* Zn₄S₃Se (I4/mmm): r2SCAN mean density of states in a window of roughly ±0.2 eV centred on EF 0.168 states/eV per atom
* SrNiSi2 (R-3m): LDA (VWN) mean density of states in a window of roughly ±0.2 eV centred on EF 0.323 states/eV per atom, average electron speed at the Fermi level 6.236 10⁵ m/s